DFT results

Calculations on Nd on Sr's site in Sr2MgWO6 (I4/m) with r2SCAN with HSE06 band edges (remark: further charges may be stable) yield an emission width at 300 K (hole capture at charge 0) of 0.67 eV.
Calculations on a chlorine-on-oxygen substitution (ClO) in fergusonite yttrium niobate (C2/c) (8f site at (0.16, 0.29, 0.66), most favorable growth conditions for the defect) with r2SCAN with HSE06 band edges (remark: further charges may be stable) yield a formation energy with Fermi level in mid gap of 1.26 eV.
With r2SCAN meta-GGA, we obtain for the (010) surface of Ba6Ge5N2 (Pmmn) (ending in Ge over Ba) an outer atoms move out from slab middle (Ge) of -0.34 Å.
With r2SCAN with HSE06 band edges, we obtain for the sodium vacancy (VNa) in burpalite (Na₂CaZrSi₂O₇F₂) (site 4e, (x, y, z) = (0.11, 0.07, 0.12), μ limit with the lowest defect E_form) (remark: further charges may be stable) a formation energy with Fermi level at valence band top (charge 0) of 2.13 eV and a formation energy with Fermi level at valence band top (charge -1) of 4.14 eV.
Calculations on a silicon self-interstitial (Siᵢ) in devitrite (Na₂Ca₃Si₆O₁₆) with HSE06 hybrid DFT yield a transition level above valence band (+4/+2) of 2.80 eV, a transition level below conduction band (+4/+2) of 3.29 eV, a transition level above valence band (-1/-2) of 5.33 eV and a transition level below conduction band (-1/-2) of 0.76 eV.
Calculations on the (101) surface of Cu2O (I41/amd) (ending in Cu over Cu and O) with r2SCAN meta-GGA yield an outer atoms move out from slab middle (Cu) of -1.00 Å.
Calculations on a random solid solution of In₀.₆₂₅Ga₀.₃₇₅Se (P6̄m2) with r2SCAN+rVV10 yield an energy of formation of -0.7 eV/atom.
Calculations on the (10-10) surface of BaFe4O7 (P63/m) (ending in BaFe2O4 over Fe4O6, from the bulk band edges) with r2SCAN+U yield an ionization energy of 5.5 eV.
With HSE06 hybrid DFT, we obtain for C migration by the vacancy mechanism in AlN (P63mc) (wurtzite, on N's site, paired with a vacancy of N, charge 0) a migration barrier (within the (0 0 1) plane) of 5.00 eV and a top of the highest hop in which the guest moves of 4.51 eV.
With r2SCAN meta-GGA, we obtain for a dilute fluorine-on-carbon substitution (FC) in ε-Fe2N-type ditungsten carbide (remark: with a chemical potential of -0.35 eV for the replaced atom) a heat of solution from its element of -0.47 eV.
Calculations on the hydrogen vacancy (VH) in C₁₇H₁₇ClN₂O₃ (P1̄) (lattice site 2i, frac. coords [0.14, 0.57, 0.31]) with r2SCAN+rVV10 with HSE06 band edges (remark: further charges may be stable) yield a transition level above valence band (+1/0) of 0.38 eV and a transition level below conduction band (+1/0) of 3.10 eV.
With r2SCAN meta-GGA, we obtain for the (210) surface of rock-salt RbF (Fm-3m) (ending in RbF over RbF) a filled surface states above valence top of 0.39 eV and a tensile surface stress averaged over directions of 0.2 N/m.
With HSE06 hybrid DFT, we obtain for F on O's site in corundum-type In2O3 (R-3c) a transition level above valence band (+1/0) of 2.72 eV and a transition level below conduction band (+1/0) of 0.02 eV.
With r2SCAN meta-GGA, we obtain for the intermetallic Y₄RhIr₂ (011̄2) surface (R3̄m) (terminated by half a layer of Rh, with 2 Y beneath) a work function of 2.9 eV.
Calculations on a neutral Ni vacancy in Ni3N (P6322) (Ni-rich) with r2SCAN meta-GGA yield a defect formation energy of 0.8 eV.
Calculations on a single aluminum impurity atom in intermetallic WMo (Fd3̄m) with r2SCAN meta-GGA (remark: it replaces W; with a chemical potential of 0.0 eV for the replaced atom) yield a heat of solution from its element of -0.28 eV.
With HSE06 hybrid DFT, we obtain for O vacancy in ZnTi(BO3)2 (P21/c) (site 4e at 0.06 0.67 0.9) (remark: further charges may be stable) a transition level above valence band (+2/+1) of 3.23 eV, a transition level below conduction band (+2/+1) of 1.16 eV, a transition level above valence band (+1/0) of 3.78 eV and a transition level below conduction band (+1/0) of 0.61 eV.
With PBE0, we obtain for the aluminum-lithium pair (Al_Si–Liᵢ) in α-quartz silica (P3₂21) a binding energy (positive if they attract) (Al_Si(0) + Li_i(+1) → Al_Si–Li_i(+1)) of 0.32 eV and a binding energy (positive if they attract) (Al_Si(-1) + Li_i(+1) → Al_Si–Li_i(0)) of 1.36 eV.
Calculations on the intermetallic YPt₂Sn (112̄0) surface (P6₃/mmc) (YPt₂Sn-terminated, with YPt₂Sn beneath) with r2SCAN meta-GGA yield a tensile surface stress averaged over directions of 1.4 N/m.
With r2SCAN+rVV10, we obtain for Ba2ZnAl (R3m) an exfoliation energy of 33.4 meV/Å², an exfoliation energy of 151 meV/atom, a layer states at Fermi level of 0.83 per eV per atom, a layer work function of 2.42 eV and a layer net moment of 0.58 μB per formula unit.
Calculations on the (100) facet of magnetite (iron(II,III) oxide) (terminated by half a layer of Fe, with Fe₂O₄ beneath) with r2SCAN meta-GGA yield an outer atoms move out from slab middle (Fe) of -0.89 Å.
Calculations on the carbon-niobium pair (CO–NbZr) in monoclinic zirconia (P2₁/c) with HSE06 hybrid DFT (remark: C_O–Nb_Zr(+7) may not be converged; shallow levels aren't counted) yield a highest stable charge of 7 e.
With r2SCAN with HSE06 band edges, we obtain for a carbon-on-phosphorus substitution (CP) in Ca₄GeP₄ (P4₂/nmc) (growth conditions giving the lowest defect formation energy) (remark: further charges may be stable) a formation energy with Fermi level at valence band top (charge +3) of 2.86 eV, a formation energy with Fermi level at valence band top (charge +2) of 2.75 eV, a formation energy with Fermi level at valence band top (charge +1) of 2.97 eV, a formation energy with Fermi level at valence band top (charge 0) of 3.08 eV and a formation energy with Fermi level at valence band top (charge -1) of 3.73 eV.
Calculations on the neutral hafnium vacancy (VHf) in hafnium zirconium oxide (Hf₇ZrO₁₆) (P1) (under Hf-rich growth conditions, 1a site at x = 0.05, y = 0.55, z = 0.07) with r2SCAN meta-GGA yield a defect formation energy of 15.9 eV.
Calculations on the (110) surface of Co2NbGa (Fm-3m) (ending in Co2NbGa over Co2NbGa) with r2SCAN meta-GGA yield an outer atoms move out from slab middle (Co) of -0.12 Å, an outer atoms move out from slab middle (Nb) of 0.00 Å and an outer atoms move out from slab middle (Ga) of 0.06 Å.
Calculations on the (001) surface of LaP5 (P21/m) (ending in La over P, from the bulk band edges) with HSE06 hybrid DFT yield an electron affinity of 3.1 eV.
With r2SCAN with HSE06 band edges, we obtain for a silver interstitial (Agᵢ) in cubic diamond (carbon) a transition level above valence band (+1/0) of 2.62 eV and a transition level below conduction band (+1/0) of 2.69 eV.
With r2SCAN meta-GGA, we obtain for the neutral sulfur vacancy (VS) in Sc₅Sb₃S (P6₃/mcm) (μ_S at the S-rich limit) a defect formation energy of 3.4 eV.
Calculations on a random alloy of V0.5Ti0.5O2 (C2/m) with r2SCAN+U yield an energy of formation of -2.9 eV/atom.
Calculations on the (001) facet of strontium iridium germanide (SrIrGe₃) (I4mm) (terminated by half a layer of Sr, with Ir beneath) with r2SCAN meta-GGA yield a work function of 2.2 eV.
As measured, CrTe (P63/mmc) has a band gap of 0 eV (B8_1 (NiAs type), metallic, no gap). With r2SCAN meta-GGA, we obtain for NiAs-type chromium monotelluride a computed band gap of 0.0 eV.
With r2SCAN+rVV10 with HSE06 band edges, we obtain for a phosphorus-on-carbon substitution (PC) in Sc₂CF₂ (P3̄m1) a transition level above valence band (+1/0) of 1.84 eV and a transition level below conduction band (+1/0) of 0.01 eV.